Computed values

Compound  System  Method  Remark  Length of the Se–H bond [Å]  Selenium–hafnium bond distance to the surface [Å]  Length of the hydrogen bond accepted from oxygen, measured between H and the acceptor [Å]  Height above the topmost non-hydrogen atom of the adsorbate-free surface [Å]
hydroxylated (-111) surface of monoclinic HfO<sub>2</sub> with 2.3 terminal and 2.3 bridging OH groups per nm²  Se atom (in HSe; bonded to H, and to Hf of the surface; accepting an H bond from O) of reacted H2Se (split into HSe (on Hf) and H (on O)), coverage 0.76 per nm²  r²SCAN+rVV10  other products may be lower  1.47  2.79  2.10  1.0